Calculated properties

formula & symmetry & case & theory & remark & ΔE$_{f}$ [eV/atom] & experiment \\
\hline
MnFe2Ni3 & Pmmm & - & PBEsol & - & -0.01 & - \\
antifluorite Mg$_{2}$Sn & Fm-3m, cubic & - & optB88-vdW & - & -0.23 & formation enthalpy = -18.3 kcal/mol (298 K) \\
In2GaAl4PAs6 & Cm & - & r2SCAN & doubtful: it includes the strain energy of another functional's geometry & -0.53 & - \\
YIrC$_{2}$ & Amm2, orthorhombic & - & PBE & - & -0.35 & - \\
PbSiAs2 & R3m & sheet, 1 layer & LDA & doubtful: it includes the strain energy of another functional's geometry & 0.18 & - \\
HfCoNiSi$_{2}$ & I-4m2, tetragonal & - & PBEsol & - & -0.81 & - \\
WMo2ReS8 & Pm & - & PET-MAD-S 1.6 (machine-learned potential) & doubtful: it includes the strain energy of another functional's geometry & -0.84 & - \\
Ca$_{2}$Mg$_{2}$HfScGe$_{4}$ & Amm2, orthorhombic & - & PBE & doubtful: it includes the strain energy of another functional's geometry & -0.52 & - \\
L10 AuAg & P4/mmm & - & PBE & - & -0.06 & Ag0.5Au0.5 (alloy, Fm-3m): formation enthalpy = -0.95 kcal/mol (solid solution) \\
SnSi$_{7}$ & P-43m, cubic & - & BLYP & - & 0.10 & - \\
MgCdSn$_{2}$O$_{6}$ & Pmc2$_{1}$, orthorhombic & - & PBE & - & -1.70 & - \\
In$_{3}$GaAl$_{4}$P$_{6}$As$_{2}$ & Cm, monoclinic & - & PBE & - & -0.41 & - \\
Pb4HfZrTi2O12 & I4mm & - & PBEsol & - & -2.51 & - \\
L12 TaCo$_{3}$ & - & - & PBE & doubtful: it includes the strain energy of another functional's geometry & -0.19 & - \\
ZrFe$_{6}$Si$_{6}$ & P6/mmm, hexagonal & - & MACE-MPA-0 (machine-learned potential) & not the ground state & -0.48 & - \\
Y$_{3}$Sc$_{2}$AlN$_{6}$ & P3m1, trigonal & - & MACE-MPA-0 (machine-learned potential) & - & -1.62 & - \\
AlCu & Pmmn, orthorhombic & - & PBE+D3(BJ) & doubtful: it includes the strain energy of another functional's geometry & -0.14 & AlCu (C2/m): formation enthalpy = -9.8 kcal/mol (298 K) \\
CoCuAl & I4mm, tetragonal & - & LDA & doubtful: it includes the strain energy of another functional's geometry & -0.25 & - \\
Sn$_{2}$SSe$_{2}$Te & Pm, monoclinic & - & r2SCAN+D3(BJ) & - & -0.38 & - \\
Mg3ZnS4 & Cmmm & - & PBEsol & - & -1.24 & - \\
NaW$_{7}$ & P-4m2, tetragonal & - & PBE & - & 0.63 & - \\
Sr$_{4}$AlTaO$_{8}$ & C2/m, monoclinic & - & PBE & - & -2.96 & - \\
TaSnS$_{2}$Se$_{2}$ & P3m1, trigonal & - & rSCAN & doubtful: it includes the strain energy of another functional's geometry & -0.68 & - \\
BaSrTi$_{2}$O$_{6}$ & Imm2, orthorhombic & - & PW91 & doubtful: it includes the strain energy of another functional's geometry & -3.23 & - \\
PbSn$_{4}$Se$_{5}$ & I4/mmm, tetragonal & - & rVV10 & doubtful: it includes the strain energy of another functional's geometry & -0.48 & - \\
Mg$_{2}$Cd$_{2}$HgSe$_{5}$ & C2, monoclinic & - & r2SCAN & - & -0.94 & - \\
Co$_{4}$HfZrSi$_{4}$ & Cmmm, orthorhombic & - & PBE & - & -0.79 & - \\
wurtzite ZnSe & P63mc & - & PBE+D3(BJ) & - & -0.58 & ZnSe (zincblende, F-43m): formation enthalpy = -163.2 kJ/mol, or -0.8457 eV/atom (300 K) \\
Pb$_{2}$ZrTiO$_{6}$ & P4/mmm, tetragonal & - & LDA & doubtful: it includes the strain energy of another functional's geometry & -2.66 & - \\
Fe$_{2}$Ni$_{2}$AuCu & Pm, monoclinic & - & AM05 & doubtful: it includes the strain energy of another functional's geometry & 0.11 & - \\
CsNa$_{3}$ & P4/mmm, tetragonal & - & PBE & - & 0.04 & - \\
Ga$_{4}$AlP$_{2}$As$_{3}$ & Cm, monoclinic & - & r2SCAN+D3(BJ) & doubtful: it includes the strain energy of another functional's geometry & -0.50 & - \\